Calculated properties

| crystal | case | functional | remark | result |
|---|---|---|---|---|
| clean Cu(111) | ordered monolayer of the thiol C2H6S (R-SH → RS* + ½ H2, R = ethyl), Γ = 5.21 molecules nm⁻², 2/cell | rev-vdW-DF2 | not checked against measurements; without the metal adatoms that real thiolates bind | per-molecule reaction energy ΔE_r (from the uncoated surface and gaseous reactant, ΔE_r < 0 favorable) -1.18 eV; SAM formation energy per area vs the unfunctionalized surface and gas-phase precursor (favorable when negative) -6.1 eV/nm² |
| clean α-Al2O3(0001) surface | ordered monolayer of the carboxylic acid C13H26O2 (R-COOH → RCOO* + H*, R = dodecyl, H* on a surface anion), Γ = 2.56 molecules nm⁻², 1/cell | rev-vdW-DF2 | not checked against measurements | per-molecule reaction energy ΔE_r (from the uncoated surface and gaseous reactant, ΔE_r < 0 favorable) -3.06 eV; SAM formation energy per area vs the unfunctionalized surface and gas-phase precursor (favorable when negative) -7.8 eV/nm² |
| bare W(110) | ordered monolayer of the phosphonic acid C6H7O3P (R-PO(OH)2 → RPO3* + H2, R = phenyl), 4.04 molecules per nm², 2 per cell | r²SCAN+rVV10 on rev-vdW-DF2 geometries | not checked against measurements | per-molecule reaction energy ΔE_r (from the uncoated surface and gaseous reactant, ΔE_r < 0 favorable) -3.96 eV; WF of the uncoated surface 5.02 eV |
| bare monoclinic WO3(001) | ordered monolayer of the carboxylic acid C11H5F17O2 (R-COOH → RCOO* + H*, R = 1H,1H,2H,2H-perfluorodecyl, H* on a surface anion), 1.84 molecules per nm², 1 per cell | optB88-vdW on rev-vdW-DF2 geometries | not checked against measurements; protons moved, so the layer isn't quite the equation's product | per-molecule reaction energy ΔE_r (from the uncoated surface and gaseous reactant, ΔE_r < 0 favorable) -2.51 eV |
| bare monoclinic ZrO2(-111) | ordered monolayer of the alcohol C12H26O (R-OH → RO* + H*, R = dodecyl, H* on a surface anion), 4.51 molecules per nm², 2 per cell | rev-vdW-DF2 | not checked against measurements; protons moved, so the layer isn't quite the equation's product | per-molecule reaction energy ΔE_r (from the uncoated surface and gaseous reactant, ΔE_r < 0 favorable) -2.19 eV; SAM formation energy per area vs the unfunctionalized surface and gas-phase precursor (favorable when negative) -9.9 eV/nm² |
| clean Ru(0001) | ordered monolayer of the phosphonic acid C12H27O3P (R-PO(OH)2 → RPO3* + H2, R = dodecyl), Γ = 4.54 molecules nm⁻², 2/cell | BEEF-vdW on rev-vdW-DF2 geometries | not checked against measurements | per-molecule reaction energy ΔE_r (from the uncoated surface and gaseous reactant, ΔE_r < 0 favorable) -2.14 eV; WF of the uncoated surface 5.23 eV |
| clean Mo(110) | ordered monolayer of the amine C18H39N (R-NH2 → RNH2*, R = octadecyl), Γ = 4.09 molecules nm⁻², 2/cell | optB88-vdW on rev-vdW-DF2 geometries | not checked against measurements | per-molecule reaction energy ΔE_r (from the uncoated surface and gaseous reactant, ΔE_r < 0 favorable) -3.15 eV |
| α-quartz SiO2(0001) with 9.7 geminal silanols per nm² | ordered monolayer of the aminosilane C10H17NSi (O-H* + R-SiMe2(NMe2) → O-SiMe2R* + HNMe2, R = phenyl), 3.25 molecules per nm², 2 per cell | BEEF-vdW on rev-vdW-DF2 geometries | not checked against measurements; includes a rearrangement of the surface | per-molecule reaction energy ΔE_r (from the uncoated surface and gaseous reactant, ΔE_r < 0 favorable) 0.11 eV |
| clean TiN(100) surface | ordered monolayer of the phosphonic acid C6H7O3P (R-PO(OH)2 → RPO3H* + ½ H2, R = phenyl), Γ = 3.74 molecules nm⁻², 1/cell | optB88-vdW on rev-vdW-DF2 geometries | not checked against measurements | per-molecule reaction energy ΔE_r (from the uncoated surface and gaseous reactant, ΔE_r < 0 favorable) -3.71 eV |
| clean Au(111) | ordered monolayer of the thiol C8H18S (R-SH → RS* + ½ H2, R = octyl), Γ = 4.58 molecules nm⁻², 1/cell | rev-vdW-DF2 | not checked against measurements; without the metal adatoms that real thiolates bind; without the herringbone reconstruction | per-molecule reaction energy ΔE_r (from the uncoated surface and gaseous reactant, ΔE_r < 0 favorable) -1.17 eV; SAM formation energy per area vs the unfunctionalized surface and gas-phase precursor (favorable when negative) -5.4 eV/nm² |
| (2×1)-reconstructed Si(100) surface with each dimer atom capped by a single H | ordered monolayer of the alkyne C8H6 (Si-H* + R-C≡CH → Si-CH=CHR*, R = phenyl), Γ = 3.38 molecules nm⁻², 2/cell | optB88-vdW on rev-vdW-DF2 geometries | not checked against measurements | per-molecule reaction energy ΔE_r (from the uncoated surface and gaseous reactant, ΔE_r < 0 favorable) -2.54 eV |
| clean Co(0001) | ordered monolayer of the thiol C11H24S (R-SH → RS* + ½ H2, R = undecyl), Γ = 3.81 molecules nm⁻², 1/cell | r²SCAN+rVV10 on rev-vdW-DF2 geometries | not checked against measurements | per-molecule reaction energy ΔE_r (from the uncoated surface and gaseous reactant, ΔE_r < 0 favorable) -2.56 eV; WF of the uncoated surface 5.12 eV |
| clean Cu2O(111) surface | ordered monolayer of the thiol C10H5F17S (R-SH → RS* + H*, R = 1H,1H,2H,2H-perfluorodecyl, H* on a surface anion), Γ = 1.61 molecules nm⁻², 1/cell | optB88-vdW on rev-vdW-DF2 geometries | not checked against measurements; a non-stoichiometric surface may be more stable; includes a rearrangement of the surface | per-molecule reaction energy ΔE_r (from the uncoated surface and gaseous reactant, ΔE_r < 0 favorable) -3.04 eV |
| bare (001) surface of the monoclinic polymorph of HfO2 | ordered monolayer of the amine C10H6F17N (R-NH2 → RNH2*, R = 1H,1H,2H,2H-perfluorodecyl), Γ = 3.79 molecules nm⁻², 1/cell | rev-vdW-DF2 | not checked against measurements | per-molecule reaction energy ΔE_r (from the uncoated surface and gaseous reactant, ΔE_r < 0 favorable) -2.18 eV; SAM formation energy per area vs the unfunctionalized surface and gas-phase precursor (favorable when negative) -8.3 eV/nm² |
| TiO2 (anatase, (101) surface, no adsorbates) | ordered monolayer of the carboxylic acid C11H5F17O2 (R-COOH → RCOO* + H*, R = 1H,1H,2H,2H-perfluorodecyl, H* on a surface anion), Γ = 2.07 molecules nm⁻², 2/cell | rev-vdW-DF2 | not checked against measurements | per-molecule reaction energy ΔE_r (from the uncoated surface and gaseous reactant, ΔE_r < 0 favorable) -1.96 eV; SAM formation energy per area vs the unfunctionalized surface and gas-phase precursor (favorable when negative) -4.1 eV/nm² |